Q: What does PET-OMat-S+D3(BJ) (machine-learned potential) give for Al2PbBr6 (space group R3) (on the lattice of Ga2PbBr6) (remark: without LO-TO splitting)?
A: The highest Γ-point phonon frequency is 466 cm^-1.